DFT results

Within DFT-PBEsol, NaCuInGaTe4 (I-4) (on the lattice of AgCuInGaTe4) is found to have a calculated band gap of 0.6 eV.